DFT results

Compound & Method & Remark & Energy in the hcp hollow less that in the fcc hollow [eV] \\
\hline
individual molybdenum adatom on a two-monolayer pseudomorphic platinum film on Ru(0001) & r2SCAN+rVV10 & functionals disagree on its spin; the added element's arrangement is assumed & 0.043 \\